Simulation summary

monoclinic copper germanium sulphide (space group Cc, monoclinic) by AMSET without the carriers' screening of phonons (r2SCAN's bands fitted to HSE06's, with spin-orbit coupling) -> AMSET-calculated electron mobility μ$_e$ at 600 K 229 cm² V⁻¹ s⁻¹, n-type Seebeck coefficient S (10¹⁹ cm⁻³, 600 K, AMSET) -202 μV K⁻¹, AMSET electron mobility along the second-best axis at 600 K 205 cm² V⁻¹ s⁻¹, intrinsic electron–polar-phonon scattering rate at 600 K 23.6 per ps, polar optical phonon (POP) fraction of intrinsic electron scattering at 600 K 86 %, electrical conductivity σ calculated with AMSET for 10¹⁹ cm⁻³ electron doping at 600 K 205 S/cm
monoclinic AgInAl$_4$Te$_8$ (space group C2, monoclinic) by AMSET without the carriers' screening of phonons (r2SCAN's bands fitted to HSE06's, with spin-orbit coupling) -> AMSET-calculated electron mobility μ$_e$ at 600 K 83 cm² V⁻¹ s⁻¹, n-type Seebeck coefficient S (10¹⁹ cm⁻³, 600 K, AMSET) -265 μV K⁻¹, AMSET electron mobility along the second-best axis at 600 K 91 cm² V⁻¹ s⁻¹, intrinsic electron–polar-phonon scattering rate at 600 K 70.6 per ps, polar optical phonon (POP) fraction of intrinsic electron scattering at 600 K 92 %, thermoelectric power factor (PF) anisotropy ratio, best/worst axis, with electron doping optimised for the best axis (AMSET, T = 600 K) 2.2
Zn2AuInSn2Te8 (space group P-4), temperature: 600, bands: hse06, carriers: electrons, doping: 19 by AMSET without the carriers' screening of phonons (r2SCAN's bands fitted to HSE06's, with spin-orbit coupling) -> AMSET-calculated electron mobility μ$_e$ at 600 K 73 cm² V⁻¹ s⁻¹, AMSET electron mobility along the second-best axis at 600 K 90 cm² V⁻¹ s⁻¹, polar optical phonon (POP) fraction of intrinsic electron scattering at 600 K 95 %, intrinsic electron–polar-phonon scattering rate at 600 K 49.9 per ps, electron drift mobility μ computed using AMSET at a carrier density of 10¹⁹ cm⁻³ and 600 K 60 cm² V⁻¹ s⁻¹, electrical conductivity σ calculated with AMSET for 10¹⁹ cm⁻³ electron doping at 600 K 95 S/cm
orthorhombic AlSiP$_3$ (space group Pnma, orthorhombic), temperature: 600, bands: hse06, carriers: electrons, doping: 19 by AMSET without the carriers' screening of phonons (r2SCAN's bands fitted to HSE06's, with spin-orbit coupling) -> AMSET-calculated electron mobility μ$_e$ at 600 K 123 cm² V⁻¹ s⁻¹, AMSET electron mobility along the second-best axis at 600 K 101 cm² V⁻¹ s⁻¹, polar optical phonon (POP) fraction of intrinsic electron scattering at 600 K 99 %, intrinsic electron–polar-phonon scattering rate at 600 K 43.6 per ps, electron drift mobility μ computed using AMSET at a carrier density of 10¹⁹ cm⁻³ and 600 K 97 cm² V⁻¹ s⁻¹, electrical conductivity σ calculated with AMSET for 10¹⁹ cm⁻³ electron doping at 600 K 156 S/cm
InGaTe5 (space group I-4), temperature: 600, carriers: electrons, doping: 19 by AMSET, without screening, in r2SCAN with spin-orbit coupling -> AMSET-calculated electron mobility μ$_e$ at 600 K 51 cm² V⁻¹ s⁻¹, n-type Seebeck coefficient S (10¹⁹ cm⁻³, 600 K, AMSET) -379 μV K⁻¹, peak n-type thermoelectric power factor S²σ at 600 K from AMSET 25.2 μW/(cm K²)
rhombohedral Cu$_3$AgSnP$_{10}$ (space group R3m, rhombohedral), temperature: 600, bands: hse06, carriers: electrons, doping: 19 by AMSET without the carriers' screening of phonons (r2SCAN's bands fitted to HSE06's, with spin-orbit coupling) -> AMSET-calculated electron mobility μ$_e$ at 600 K 249 cm² V⁻¹ s⁻¹, AMSET electron mobility along the second-best axis at 600 K 273 cm² V⁻¹ s⁻¹, polar optical phonon (POP) fraction of intrinsic electron scattering at 600 K 93 %, intrinsic electron–polar-phonon scattering rate at 600 K 22.8 per ps, electron drift mobility μ computed using AMSET at a carrier density of 10¹⁹ cm⁻³ and 600 K 171 cm² V⁻¹ s⁻¹, electrical conductivity σ calculated with AMSET for 10¹⁹ cm⁻³ electron doping at 600 K 274 S/cm
rhombohedral Li$_5$SrMgBi$_2$Sb (space group R3m, rhombohedral) by AMSET without the carriers' screening of phonons (r2SCAN's bands fitted to HSE06's, with spin-orbit coupling) -> AMSET-calculated electron mobility μ$_e$ at 600 K 26 cm² V⁻¹ s⁻¹, peak n-type thermoelectric power factor S²σ at 600 K from AMSET 24.3 μW/(cm K²), n-type Seebeck coefficient S (10¹⁹ cm⁻³, 600 K, AMSET) -356 μV K⁻¹, zT_max (n-type, 600 K, assumed κ$_{lat}$) 0.90, AMSET electron mobility along the second-best axis at 600 K 37 cm² V⁻¹ s⁻¹, intrinsic electron–polar-phonon scattering rate at 600 K 142.1 per ps
monoclinic ordered CdSb$_{0.75}$As$_{0.25}$ (space group P2$_1$, monoclinic), temperature: 600, bands: hse06, carriers: electrons, doping: 19 by AMSET without the carriers' screening of phonons (r2SCAN's bands fitted to HSE06's, with spin-orbit coupling) -> AMSET-calculated electron mobility μ$_e$ at 600 K 217 cm² V⁻¹ s⁻¹, AMSET electron mobility along the second-best axis at 600 K 230 cm² V⁻¹ s⁻¹, polar optical phonon (POP) fraction of intrinsic electron scattering at 600 K 94 %, intrinsic electron–polar-phonon scattering rate at 600 K 37.8 per ps, electron drift mobility μ computed using AMSET at a carrier density of 10¹⁹ cm⁻³ and 600 K 187 cm² V⁻¹ s⁻¹, electrical conductivity σ calculated with AMSET for 10¹⁹ cm⁻³ electron doping at 600 K 301 S/cm
hexagonal KSnSb (space group P6$_3$mc, hexagonal), temperature: 600, bands: hse06, carriers: electrons, doping: 19 by AMSET without the carriers' screening of phonons (r2SCAN's bands fitted to HSE06's, with spin-orbit coupling) -> AMSET-calculated electron mobility μ$_e$ at 600 K 113 cm² V⁻¹ s⁻¹, AMSET electron mobility along the second-best axis at 600 K 138 cm² V⁻¹ s⁻¹, polar optical phonon (POP) fraction of intrinsic electron scattering at 600 K 84 %, intrinsic electron–polar-phonon scattering rate at 600 K 52.9 per ps, electron drift mobility μ computed using AMSET at a carrier density of 10¹⁹ cm⁻³ and 600 K 92 cm² V⁻¹ s⁻¹, electrical conductivity σ calculated with AMSET for 10¹⁹ cm⁻³ electron doping at 600 K 147 S/cm
tetragonal PdGa$_2$Te$_4$ (space group I4/m, tetragonal), temperature: 600, bands: hse06, carriers: electrons, doping: 19 by AMSET without the carriers' screening of phonons (r2SCAN's bands fitted to HSE06's, with spin-orbit coupling) -> AMSET-calculated electron mobility μ$_e$ at 600 K 306 cm² V⁻¹ s⁻¹, AMSET electron mobility along the second-best axis at 600 K 316 cm² V⁻¹ s⁻¹, polar optical phonon (POP) fraction of intrinsic electron scattering at 600 K 97 %, intrinsic electron–polar-phonon scattering rate at 600 K 26.5 per ps, electron drift mobility μ computed using AMSET at a carrier density of 10¹⁹ cm⁻³ and 600 K 213 cm² V⁻¹ s⁻¹, electrical conductivity σ calculated with AMSET for 10¹⁹ cm⁻³ electron doping at 600 K 341 S/cm
monoclinic diindium triselenide (space group P2$_1$, monoclinic), temperature: 600, bands: hse06, carriers: electrons, doping: 19 by AMSET without the carriers' screening of phonons (r2SCAN's bands fitted to HSE06's, with spin-orbit coupling) -> AMSET-calculated electron mobility μ$_e$ at 600 K 27 cm² V⁻¹ s⁻¹, AMSET electron mobility along the second-best axis at 600 K 26 cm² V⁻¹ s⁻¹, polar optical phonon (POP) fraction of intrinsic electron scattering at 600 K 96 %, intrinsic electron–polar-phonon scattering rate at 600 K 190.8 per ps, electron drift mobility μ computed using AMSET at a carrier density of 10¹⁹ cm⁻³ and 600 K 26 cm² V⁻¹ s⁻¹, electrical conductivity σ calculated with AMSET for 10¹⁹ cm⁻³ electron doping at 600 K 41 S/cm
rhombohedral Au$_3$AsS$_3$ (space group R3c, rhombohedral), temperature: 600, bands: hse06, carriers: electrons, doping: 19 by AMSET without the carriers' screening of phonons (r2SCAN's bands fitted to HSE06's, with spin-orbit coupling) -> AMSET-calculated electron mobility μ$_e$ at 600 K 111 cm² V⁻¹ s⁻¹, AMSET electron mobility along the second-best axis at 600 K 106 cm² V⁻¹ s⁻¹, polar optical phonon (POP) fraction of intrinsic electron scattering at 600 K 81 %, intrinsic electron–polar-phonon scattering rate at 600 K 28.8 per ps, electron drift mobility μ computed using AMSET at a carrier density of 10¹⁹ cm⁻³ and 600 K 72 cm² V⁻¹ s⁻¹, electrical conductivity σ calculated with AMSET for 10¹⁹ cm⁻³ electron doping at 600 K 116 S/cm
In6S7 (space group P21/m) by AMSET without the carriers' screening of phonons (r2SCAN's bands fitted to HSE06's, with spin-orbit coupling) -> AMSET-calculated electron mobility μ$_e$ at 600 K 13 cm² V⁻¹ s⁻¹, peak n-type thermoelectric power factor S²σ at 600 K from AMSET 6.3 μW/(cm K²), n-type Seebeck coefficient S (10¹⁹ cm⁻³, 600 K, AMSET) -333 μV K⁻¹, zT_max (n-type, 600 K, assumed κ$_{lat}$) 0.27, AMSET electron mobility along the second-best axis at 600 K 11 cm² V⁻¹ s⁻¹, intrinsic electron–polar-phonon scattering rate at 600 K 278.2 per ps
cubic Ba$_4$ZnGa$_{12}$Ge$_4$P$_6$ (space group I$\bar{4}$3m, cubic), temperature: 600, bands: hse06, carriers: electrons, doping: 19 by AMSET without the carriers' screening of phonons (r2SCAN's bands fitted to HSE06's, with spin-orbit coupling) -> AMSET-calculated electron mobility μ$_e$ at 600 K 34 cm² V⁻¹ s⁻¹, AMSET electron mobility along the second-best axis at 600 K 34 cm² V⁻¹ s⁻¹, polar optical phonon (POP) fraction of intrinsic electron scattering at 600 K 99 %, intrinsic electron–polar-phonon scattering rate at 600 K 85.0 per ps, electron drift mobility μ computed using AMSET at a carrier density of 10¹⁹ cm⁻³ and 600 K 32 cm² V⁻¹ s⁻¹, electrical conductivity σ calculated with AMSET for 10¹⁹ cm⁻³ electron doping at 600 K 51 S/cm
Ba3MgTe2S3 (space group P21) by AMSET without the carriers' screening of phonons (r2SCAN's bands fitted to HSE06's, with spin-orbit coupling) -> AMSET-calculated electron mobility μ$_e$ at 600 K 5 cm² V⁻¹ s⁻¹, peak n-type thermoelectric power factor S²σ at 600 K from AMSET 7.4 μW/(cm K²), n-type Seebeck coefficient S (10¹⁹ cm⁻³, 600 K, AMSET) -449 μV K⁻¹, zT_max (n-type, 600 K, assumed κ$_{lat}$) 0.33, AMSET electron mobility along the second-best axis at 600 K 2 cm² V⁻¹ s⁻¹, intrinsic electron–polar-phonon scattering rate at 600 K 566.4 per ps
orthorhombic Sb$_2$TeSe$_2$ (space group Pnma, orthorhombic), temperature: 600, bands: hse06, carriers: electrons, doping: 19 by AMSET without the carriers' screening of phonons (r2SCAN's bands fitted to HSE06's, with spin-orbit coupling) -> AMSET-calculated electron mobility μ$_e$ at 600 K 29 cm² V⁻¹ s⁻¹, AMSET electron mobility along the second-best axis at 600 K 12 cm² V⁻¹ s⁻¹, polar optical phonon (POP) fraction of intrinsic electron scattering at 600 K 92 %, intrinsic electron–polar-phonon scattering rate at 600 K 146.3 per ps, electron drift mobility μ computed using AMSET at a carrier density of 10¹⁹ cm⁻³ and 600 K 28 cm² V⁻¹ s⁻¹, electrical conductivity σ calculated with AMSET for 10¹⁹ cm⁻³ electron doping at 600 K 44 S/cm
Ge2Te3 (space group P-31m), temperature: 600, bands: hse06, carriers: electrons, doping: 19 by AMSET without the carriers' screening of phonons (r2SCAN's bands fitted to HSE06's, with spin-orbit coupling) -> AMSET-calculated electron mobility μ$_e$ at 600 K 442 cm² V⁻¹ s⁻¹, AMSET electron mobility along the second-best axis at 600 K 458 cm² V⁻¹ s⁻¹, polar optical phonon (POP) fraction of intrinsic electron scattering at 600 K 81 %, intrinsic electron–polar-phonon scattering rate at 600 K 13.9 per ps, electron drift mobility μ computed using AMSET at a carrier density of 10¹⁹ cm⁻³ and 600 K 229 cm² V⁻¹ s⁻¹, electrical conductivity σ calculated with AMSET for 10¹⁹ cm⁻³ electron doping at 600 K 367 S/cm
tetragonal ordered TlIn$_{0.5}$Ga$_{0.5}$Te$_2$ (space group P4/nbm, tetragonal), temperature: 600, bands: hse06, carriers: electrons, doping: 19 by AMSET without the carriers' screening of phonons (r2SCAN's bands fitted to HSE06's, with spin-orbit coupling) -> AMSET-calculated electron mobility μ$_e$ at 600 K 21 cm² V⁻¹ s⁻¹, AMSET electron mobility along the second-best axis at 600 K 19 cm² V⁻¹ s⁻¹, polar optical phonon (POP) fraction of intrinsic electron scattering at 600 K 97 %, intrinsic electron–polar-phonon scattering rate at 600 K 195.8 per ps, electron drift mobility μ computed using AMSET at a carrier density of 10¹⁹ cm⁻³ and 600 K 21 cm² V⁻¹ s⁻¹, electrical conductivity σ calculated with AMSET for 10¹⁹ cm⁻³ electron doping at 600 K 33 S/cm
Cu3TaTe4 (space group Fmm2) by AMSET without the carriers' screening of phonons (r2SCAN's bands fitted to HSE06's, with spin-orbit coupling) -> AMSET-calculated electron mobility μ$_e$ at 600 K 39 cm² V⁻¹ s⁻¹, peak n-type thermoelectric power factor S²σ at 600 K from AMSET 26.5 μW/(cm K²), n-type Seebeck coefficient S (10¹⁹ cm⁻³, 600 K, AMSET) -477 μV K⁻¹, zT_max (n-type, 600 K, assumed κ$_{lat}$) 1.06, AMSET electron mobility along the second-best axis at 600 K 33 cm² V⁻¹ s⁻¹, intrinsic electron–polar-phonon scattering rate at 600 K 29.8 per ps
trigonal BaZn$_2$As$_2$ (space group P$\bar{3}$m1, trigonal), temperature: 600, bands: hse06, carriers: electrons, doping: 19 by AMSET without the carriers' screening of phonons (r2SCAN's bands fitted to HSE06's, with spin-orbit coupling) -> AMSET-calculated electron mobility μ$_e$ at 600 K 106 cm² V⁻¹ s⁻¹, AMSET electron mobility along the second-best axis at 600 K 158 cm² V⁻¹ s⁻¹, polar optical phonon (POP) fraction of intrinsic electron scattering at 600 K 91 %, intrinsic electron–polar-phonon scattering rate at 600 K 73.2 per ps, electron drift mobility μ computed using AMSET at a carrier density of 10¹⁹ cm⁻³ and 600 K 80 cm² V⁻¹ s⁻¹, electrical conductivity σ calculated with AMSET for 10¹⁹ cm⁻³ electron doping at 600 K 128 S/cm
monoclinic ordered AgInTe$_{1.5}$S$_{0.5}$ (space group C2, monoclinic) by AMSET without the carriers' screening of phonons (r2SCAN's bands fitted to HSE06's, with spin-orbit coupling) -> AMSET-calculated electron mobility μ$_e$ at 600 K 290 cm² V⁻¹ s⁻¹, n-type Seebeck coefficient S (10¹⁹ cm⁻³, 600 K, AMSET) -137 μV K⁻¹, AMSET electron mobility along the second-best axis at 600 K 276 cm² V⁻¹ s⁻¹, intrinsic electron–polar-phonon scattering rate at 600 K 44.3 per ps, polar optical phonon (POP) fraction of intrinsic electron scattering at 600 K 94 %, electrical conductivity σ calculated with AMSET for 10¹⁹ cm⁻³ electron doping at 600 K 305 S/cm
Cu2MgSiTe4 (space group I-42m), temperature: 600, bands: hse06, carriers: electrons, doping: 19 by AMSET without the carriers' screening of phonons (r2SCAN's bands fitted to HSE06's, with spin-orbit coupling) -> AMSET-calculated electron mobility μ$_e$ at 600 K 87 cm² V⁻¹ s⁻¹, AMSET electron mobility along the second-best axis at 600 K 98 cm² V⁻¹ s⁻¹, polar optical phonon (POP) fraction of intrinsic electron scattering at 600 K 83 %, intrinsic electron–polar-phonon scattering rate at 600 K 38.0 per ps, electron drift mobility μ computed using AMSET at a carrier density of 10¹⁹ cm⁻³ and 600 K 57 cm² V⁻¹ s⁻¹, electrical conductivity σ calculated with AMSET for 10¹⁹ cm⁻³ electron doping at 600 K 91 S/cm
KHf2SbS6 (space group C2/m), temperature: 600, bands: hse06, carriers: electrons, doping: 21 by AMSET (r2SCAN's bands fitted to HSE06's, with spin-orbit coupling) -> AMSET-calculated electron mobility μ$_e$ at 600 K 1 cm² V⁻¹ s⁻¹, AMSET electron mobility along the second-best axis at 600 K 2 cm² V⁻¹ s⁻¹, polar optical phonon (POP) fraction of intrinsic electron scattering at 600 K 97 %, intrinsic electron–polar-phonon scattering rate at 600 K 646.7 per ps, carrier mobility at 600 K for n-type doping of 10²¹ cm⁻³ (AMSET) 5 cm² V⁻¹ s⁻¹, electrical conductivity from AMSET at an electron concentration of 10²¹ cm⁻³ and 600 K 791 S/cm
trigonal MgZn$_2$As$_2$ (space group P$\bar{3}$m1, trigonal), temperature: 600, bands: hse06, carriers: electrons, doping: 19 by AMSET without the carriers' screening of phonons (r2SCAN's bands fitted to HSE06's, with spin-orbit coupling) -> AMSET-calculated electron mobility μ$_e$ at 600 K 115 cm² V⁻¹ s⁻¹, AMSET electron mobility along the second-best axis at 600 K 112 cm² V⁻¹ s⁻¹, polar optical phonon (POP) fraction of intrinsic electron scattering at 600 K 95 %, intrinsic electron–polar-phonon scattering rate at 600 K 74.8 per ps, electron drift mobility μ computed using AMSET at a carrier density of 10¹⁹ cm⁻³ and 600 K 105 cm² V⁻¹ s⁻¹, electrical conductivity σ calculated with AMSET for 10¹⁹ cm⁻³ electron doping at 600 K 168 S/cm